Calculated properties

hybrid DFT (HSE06) gives the (112̄0) surface of rhombohedral InAl₄AsSb₄ in #160 (4.3 Å slab) a calculated direct gap E_g,dir of 2.188 eV.